Computed values

Compound, Case, Method, Remark, Result
amorphous SiO2 surface bearing 4.1 OH groups per nm², "reaction O-H* + MoOCl4 → O-MoOCl3* + HCl at a full inhibitor layer of acetic acid (bound by AcOH + OH* → C2H3O2* + H2O; 3.4 per nm²), lateral cell area 1.45 nm², under 10 Pa of gas", transition-state theory on rev-vdW-DF2//r2SCAN+rVV10, not checked against measurements; an unconfirmed saddle; one patch of a glass that a learned potential made; the separated products may be too high; the slab has a lower form; with estimated vibrations, "log10 of the net rate per site in s⁻¹, ignoring competing reactions (250 °C) -16.1; log10 of the net rate per site in s⁻¹, ignoring competing reactions (400 °C) -12.8; log10 of the net rate per site in s⁻¹, ignoring competing reactions (550 °C) -10.6"
amorphous HfO2 surface bearing 6.7 OH groups per nm², "reaction MoCl5 → MoCl4* + Cl* at a full inhibitor layer of ethanol (bound by EtOH + OH* → C2H5O* + H2O; 5.9 per nm²), less one molecule per cell,, lateral cell area 1.19 nm², under 10 Pa of gas", transition-state theory on optB88-vdW//r2SCAN+rVV10, "not checked against measurements; in the adsorbed product the ligand only bridges to the surface; its electronic state is in doubt; one patch of a glass that a learned potential made; other bonds change too; the product can fall back, so it assumes a further step that takes 1 s; with estimated vibrations", "log10 of the net rate per site in s⁻¹, ignoring competing reactions (250 °C) -11.3; log10 of the net rate per site in s⁻¹, ignoring competing reactions (400 °C) -9.8; log10 of the net rate per site in s⁻¹, ignoring competing reactions (550 °C) -10.4"
clean ruthenium (0001) surface, "reaction Ru(chd)(CO)3 → Ru(chd)(CO)2* + CO* (Ru(chd)(CO)3 = tricarbonyl(1,3-cyclohexadiene)ruthenium) at a full inhibitor layer of ethanol (bound by EtOH → C2H5O* + ½ H2; 5.7 per nm²), lateral cell area 1.57 nm², under 10 Pa of gas", transition-state theory on r2SCAN+rVV10, "not checked against measurements; a spectator ligand has slipped on or left its metal; from a constrained structure, not a true saddle; the inhibitors move aside, over an unknown barrier; the top may be a constrained point on the way into the layer; with estimated vibrations", "log10 of the net rate per site in s⁻¹, ignoring competing reactions (150 °C) -6.4; log10 of the net rate per site in s⁻¹, ignoring competing reactions (250 °C) -5.6; log10 of the net rate per site in s⁻¹, ignoring competing reactions (350 °C) -5.0"
amorphous Al2O3 surface bearing 7.2 OH groups per nm², "reaction O-[C3H7Cl2Si]* + MoCl5 → O-MoCl4* + [C3H7Cl2Si]Cl at a full inhibitor layer of trichloro(propyl)silane (bound by Si(nPr)Cl3 + H* → SiC3H7Cl2* + HCl; 2.7 per nm²), lateral cell area 1.11 nm², under 10 Pa of gas", transition-state theory on optB88-vdW//r2SCAN+rVV10, not checked against measurements; one patch of a glass that a learned potential made; the slab has a lower form; with estimated vibrations, "log10 of the net rate per site in s⁻¹, ignoring competing reactions (250 °C) -9.2; log10 of the net rate per site in s⁻¹, ignoring competing reactions (400 °C) -7.6; log10 of the net rate per site in s⁻¹, ignoring competing reactions (550 °C) -6.6"
clean tungsten (110) surface, "reaction [S]* + SiH2(NEt2)2 → NEt2* + [S]SiH2(NEt2) (SiH2(NEt2)2 = bis(diethylamino)silane) at a full inhibitor layer of butanethiol (bound by BuSH → C4H9* + S* + ½ H2; 2.7 per nm²), lateral cell area 1.48 nm², under 10 Pa of gas", transition-state theory on r2SCAN+rVV10, "not checked against measurements; from a constrained structure, not a true saddle; the final products' energy is unknown; with estimated vibrations", "log10 of the net rate per site in s⁻¹, ignoring competing reactions (150 °C) -32.0; log10 of the net rate per site in s⁻¹, ignoring competing reactions (250 °C) -26.6; log10 of the net rate per site in s⁻¹, ignoring competing reactions (350 °C) -22.9"
amorphous Si3N4 surface with 4.3 NH2 nm⁻² and 4.3 NH nm⁻², "reaction N-H* + Mo(NtBu)2(NMe2)2 → N-Mo(NtBu)2(NMe2)* + HNMe2 (Mo(NtBu)2(NMe2)2 = bis(tert-butylimido)bis(dimethylamido)molybdenum) at a full inhibitor layer of acetic acid (bound by AcOH + NH2* → C2H3O2* + NH3; 4.3 per nm²), less one molecule per cell,, lateral cell area 1.16 nm², under 10 Pa of gas", transition-state theory on HSE06-D3(BJ)//r2SCAN+rVV10, not checked against measurements; an unconfirmed saddle; its edge-sharing tetrahedra may be unusually reactive; one patch of a glass that a learned potential made; the separated products may be too high; the slab has a lower form; with estimated vibrations, "log10 of the net rate per site in s⁻¹, ignoring competing reactions (150 °C) -15.9; log10 of the net rate per site in s⁻¹, ignoring competing reactions (250 °C) -14.1; log10 of the net rate per site in s⁻¹, ignoring competing reactions (350 °C) -12.9"
clean (100) surface of TiN, "reaction HfCl4 → HfCl3* + Cl*, lateral cell area 1.16 nm², under 10 Pa of gas", transition-state theory on rev-vdW-DF2//r2SCAN+rVV10, "this method missed its lab check on sticking probabilities; the product can fall back, so it assumes a further step that takes 1 s", "log10 of the net rate per site in s⁻¹, ignoring competing reactions (150 °C) -15.7; log10 of the net rate per site in s⁻¹, ignoring competing reactions (250 °C) -12.4; log10 of the net rate per site in s⁻¹, ignoring competing reactions (350 °C) -10.2; log10 of the net rate per site in s⁻¹, ignoring competing reactions (450 °C) -8.6"